Calculated properties

Formula & Case & Theory & Remark & Calculated change in the gap between the host-like VBM and CBM on doping [eV] \\
\hline
Si-doped ZnO (P63mc, 2.78% of Zn sites substituted, 1.2×10²¹ cm⁻³) & periodic dopants in the neutral charge state, lattice vectors of the r2SCAN-relaxed undoped host, spin-orbit effects omitted & r2SCAN & the same calculation in HSE06 missed its lab check & -0.106 \\
ZnO (P63mc) with F on 2.08% of the O sites (8.8×10²⁰ cm⁻³) & periodic array of neutral dopants, at the undoped r2SCAN lattice, no spin-orbit coupling & HSE06 on r2SCAN geometries & this method missed its lab check & -0.124 \\
Ge (Fd-3m) doped with 1.56 at.% substitutional As (6.8×10²⁰ cm⁻³) & periodic neutral impurities, r2SCAN lattice of the undoped host, spin-orbit coupling neglected, conduction band minimum taken at the L point & LAK on r2SCAN geometries & the same calculation in HSE06 missed its lab check & -0.027 \\
P63mc 4H-SiC with 2.78% Al occupancy of the Si sublattice (1.3×10²¹ cm⁻³) & periodic neutral impurity centers of 3m symmetry, hexagonal site with a first shell of 4 C, pristine r2SCAN lattice vectors, non-SOC calculation & LAK on r2SCAN geometries & the same calculation in HSE06 missed its lab check; another form is close in energy, and other methods may prefer it & -0.043 \\
InGaZnO4 (R3m) with Nb on 6.25% of the Ga sites (7.7×10²⁰ cm⁻³) & crystal with Ga and Zn in separate layers, periodic array of neutral dopants, at the undoped r2SCAN lattice, site symmetry m, no spin-orbit coupling & r2SCAN & the same calculation in HSE06 missed its lab check; another form is close in energy, and other methods may prefer it & 0.054 \\
heavily Sn-doped In2O3 (Ia-3) with 3.12% substitution on the In sublattice (9.5×10²⁰ cm⁻³) & uncharged dopants in a regular array, each next to 6 oxygen atoms, r2SCAN lattice as before doping, point symmetry -3 at the dopant, SOC ignored & HSE06 on r2SCAN geometries & this method missed its lab check; another form is close in energy, and other methods may prefer it & -0.142 \\
Si3Ge (P-4m2) with N on 4.17% of the Si sites (1.5×10²¹ cm⁻³) & ordered alloy, periodic array of neutral dopants, site beside 4 Si, at the undoped r2SCAN lattice, site symmetry m, no spin-orbit coupling & TASK on r2SCAN geometries & not checked against measurements; another form is close in energy, and other methods may prefer it; other states lie between the host-like edges & 0.101 \\
SiGe (F-43m) with C replacing 3.12% of the Ge atoms (7.3×10²⁰ cm⁻³) & ordered alloy, periodically repeated neutral dopants, lattice constants fixed at the undoped r2SCAN values, no SOC & LAK on r2SCAN geometries & the same calculation in HSE06 missed its lab check; other states lie between the host-like edges & -0.034 \\
Si3Ge (P-4m2) doped with phosphorus to 1.5×10²¹ atoms/cm³ (occupying 4.17% of the Si sites) & ordered alloy, periodic array of neutral dopants, site beside 4 Si, at the undoped r2SCAN lattice, site symmetry -42m, no spin-orbit coupling & HSE06 on r2SCAN geometries & this method missed its lab check; another form is close in energy, and other methods may prefer it & 0.015 \\
hexagonal SiC (4H, P6₃mc) containing 7.6×10²⁰ As atoms/cm³ in place of 1.56% of the C atoms & periodic neutral impurity centers of 3m symmetry, hexagonal site with a first shell of 4 Si, pristine r2SCAN lattice vectors, non-SOC calculation & r2SCAN & the same calculation in HSE06 missed its lab check; another form is close in energy, and other methods may prefer it & -0.107 \\
InAs (F-43m) with Zn on 3.12% of the In sites (5.6×10²⁰ cm⁻³) & periodic array of neutral dopants, at the undoped r2SCAN+rVV10 lattice, no spin-orbit coupling & TASK on r2SCAN geometries & the same calculation in HSE06 missed its lab check & 0.003 \\
GaAs (F-43m) with N replacing 1.56% of the As atoms (3.4×10²⁰ cm⁻³) & periodic dopants in the neutral charge state, lattice vectors of the r2SCAN-relaxed undoped host, spin-orbit effects omitted & r2SCAN & the same calculation in HSE06 missed its lab check & -0.406 \\